Computed values

| formula | space group | system | functional | remark | result |
|---|---|---|---|---|---|
| Sc2SiTe | I41/amd | temperature: 300, grain: 20, mass of: Si, mass: 127.6 | Boltzmann equation in the hybrid HSE06, with Si's mass set to 127.6 | without scattering by electrons; metallic, and in good metals electrons carry most of the heat; the lattice part leaves out scattering by electrons, so may be too high | lattice thermal conductivity along b at 300 K by the Boltzmann equation in HSE06, with one element's mass changed 13.14 W/(m K); lattice thermal conductivity along c at 300 K by the Boltzmann equation in HSE06, with one element's mass changed 8.80 W/(m K); mean lattice thermal conductivity in grains of 20 nm at 300 K by the Boltzmann equation in HSE06, with one element's mass changed 4.45 W/(m K) |
| Au3SnP7 | P21/m | temperature: 300, mass of: P, mass: 137.0 | Boltzmann equation in the hybrid HSE06, with P's mass set to 137 | k-mesh untested | lattice thermal conductivity along b at 300 K by the Boltzmann equation in HSE06, with one element's mass changed 1.51 W/(m K); lattice thermal conductivity along c at 300 K by the Boltzmann equation in HSE06, with one element's mass changed 1.71 W/(m K) |
| Sc2GaP | Cmcm | temperature: 300, mass of: Ga, mass: 38.0 | Boltzmann equation in the hybrid HSE06, with Ga's mass set to 38 | without scattering by electrons; metallic, and in good metals electrons carry most of the heat; the lattice part leaves out scattering by electrons, so may be too high | lattice thermal conductivity along b at 300 K by the Boltzmann equation in HSE06, with one element's mass changed 6.69 W/(m K); lattice thermal conductivity along c at 300 K by the Boltzmann equation in HSE06, with one element's mass changed 19.45 W/(m K) |
| PbVO3 | P4mm | temperature: 300, grain: 50, mass of: Pb, mass: 40.0 | Boltzmann equation in the hybrid HSE06, with Pb's mass set to 40 | without scattering by spins | lattice thermal conductivity along b at 300 K by the Boltzmann equation in HSE06, with one element's mass changed 16.59 W/(m K); lattice thermal conductivity along c at 300 K by the Boltzmann equation in HSE06, with one element's mass changed 6.79 W/(m K); mean lattice thermal conductivity in grains of 50 nm at 300 K by the Boltzmann equation in HSE06, with one element's mass changed 6.99 W/(m K) |
| MnIrO4 | I41md | temperature: 300, mass of: Ir, mass: 55.0 | Boltzmann equation in the hybrid HSE06, with Ir's mass set to 55 | without scattering by spins | lattice thermal conductivity along b at 300 K by the Boltzmann equation in HSE06, with one element's mass changed 51.88 W/(m K); lattice thermal conductivity along c at 300 K by the Boltzmann equation in HSE06, with one element's mass changed 77.67 W/(m K) |
| CaCrTeO6 | Cc | temperature: 300, mass of: Ca, mass: 139.0 | Boltzmann equation in the hybrid HSE06, with Ca's mass set to 139 | without scattering by spins | lattice thermal conductivity along b at 300 K by the Boltzmann equation in HSE06, with one element's mass changed 4.92 W/(m K); lattice thermal conductivity along c at 300 K by the Boltzmann equation in HSE06, with one element's mass changed 2.92 W/(m K) |
| La4AuTe3 | Cmmm | temperature: 300, mass of: Te, mass: 24.3 | Boltzmann equation in the hybrid HSE06, with Te's mass set to 24.3 | without scattering by electrons or spins, k-mesh untested; metallic, and in good metals electrons carry most of the heat; the lattice part leaves out scattering by electrons, so may be too high | lattice thermal conductivity along b at 300 K by the Boltzmann equation in HSE06, with one element's mass changed 9.72 W/(m K); lattice thermal conductivity along c at 300 K by the Boltzmann equation in HSE06, with one element's mass changed 11.27 W/(m K) |
| Mn2CrSbO6 | R3 | temperature: 300, mass of: Mn, mass: 220.0 | Boltzmann equation in the hybrid HSE06, with Mn's mass set to 220 | without scattering by spins | lattice thermal conductivity along b at 300 K by the Boltzmann equation in HSE06, with one element's mass changed 7.34 W/(m K); lattice thermal conductivity along c at 300 K by the Boltzmann equation in HSE06, with one element's mass changed 5.78 W/(m K) |
| KPt4O8 | C2/m | temperature: 300, mass of: K, mass: 1.0 | Boltzmann equation in the hybrid HSE06, with K's mass set to 1 | without scattering by spins | lattice thermal conductivity along b at 300 K by the Boltzmann equation in HSE06, with one element's mass changed 83.60 W/(m K); lattice thermal conductivity along c at 300 K by the Boltzmann equation in HSE06, with one element's mass changed 17.48 W/(m K) |
| Y2GaTe | Cmcm | temperature: 300, mass of: Ga, mass: 27.0 | Boltzmann equation in the hybrid HSE06, with Ga's mass set to 27 | without scattering by electrons; metallic, and in good metals electrons carry most of the heat; the lattice part leaves out scattering by electrons, so may be too high | lattice thermal conductivity along b at 300 K by the Boltzmann equation in HSE06, with one element's mass changed 3.96 W/(m K); lattice thermal conductivity along c at 300 K by the Boltzmann equation in HSE06, with one element's mass changed 10.02 W/(m K) |
| Ho5CuS4 | C2/m | temperature: 300, mass of: S, mass: 126.0 | Boltzmann equation in the hybrid HSE06, with S's mass set to 126 | without scattering by electrons; metallic, and in good metals electrons carry most of the heat; the lattice part leaves out scattering by electrons, so may be too high | lattice thermal conductivity along b at 300 K by the Boltzmann equation in HSE06, with one element's mass changed 8.66 W/(m K); lattice thermal conductivity along c at 300 K by the Boltzmann equation in HSE06, with one element's mass changed 7.33 W/(m K) |
| CaFeOSe | Pnma | temperature: 300, mass of: Se, mass: 16.0 | Boltzmann equation in the hybrid HSE06, with Se's mass set to 16 | without scattering by spins | lattice thermal conductivity along b at 300 K by the Boltzmann equation in HSE06, with one element's mass changed 7.17 W/(m K); lattice thermal conductivity along c at 300 K by the Boltzmann equation in HSE06, with one element's mass changed 4.90 W/(m K) |
| La2SnTe | I41/amd | temperature: 300, grain: 20, mass of: Te, mass: 79.0 | Boltzmann equation in the hybrid HSE06, with Te's mass set to 79 | without scattering by electrons; metallic, and in good metals electrons carry most of the heat; the lattice part leaves out scattering by electrons, so may be too high | lattice thermal conductivity along b at 300 K by the Boltzmann equation in HSE06, with one element's mass changed 16.97 W/(m K); lattice thermal conductivity along c at 300 K by the Boltzmann equation in HSE06, with one element's mass changed 11.12 W/(m K); mean lattice thermal conductivity in grains of 20 nm at 300 K by the Boltzmann equation in HSE06, with one element's mass changed 4.22 W/(m K) |
| MgFeCrO4 | Imma | temperature: 300, mass of: Fe, mass: 300.0 | Boltzmann equation in the hybrid HSE06, with Fe's mass set to 300 | without scattering by spins | lattice thermal conductivity along b at 300 K by the Boltzmann equation in HSE06, with one element's mass changed 20.08 W/(m K); lattice thermal conductivity along c at 300 K by the Boltzmann equation in HSE06, with one element's mass changed 18.48 W/(m K) |
| Mo2O3 | R-3c | temperature: 300, mass of: Mo, mass: 27.0 | Boltzmann equation in the hybrid HSE06, with Mo's mass set to 27 | without scattering by electrons | lattice thermal conductivity along b at 300 K by the Boltzmann equation in HSE06, with one element's mass changed 52.79 W/(m K); lattice thermal conductivity along c at 300 K by the Boltzmann equation in HSE06, with one element's mass changed 77.45 W/(m K) |